Computed values

When MgAg3Zn2 [Cmmm] is calculated with r²SCAN, the mean atomic volume is 16.2 A^3/atom.

When BaFeSn2F8 [P-1] is calculated with r²SCAN+U, the mean atomic volume is 16.3 A^3/atom.

When Ir7V [Fm-3m] is calculated with r²SCAN, the mean atomic volume is 14.0 A^3/atom.

We ran r²SCAN on Ga3Rb2 [I4/mmm] and found that its mean atomic volume is 29.5 A^3/atom.

When GdO6Ra2Ta [Fm-3m] is calculated with r²SCAN, the mean atomic volume is 15.9 A^3/atom.

When FeO6PbTe2 [C2/c] is calculated with r²SCAN+U+rVV10, the mean atomic volume is 17.0 A^3/atom.

We ran r²SCAN on Ba3IrLu2O9 [P-3m1] and found that its mean atomic volume is 14.9 A^3/atom.

We ran r²SCAN on AsCoLaN [P4/nmm] and found that its mean atomic volume is 15.8 A^3/atom.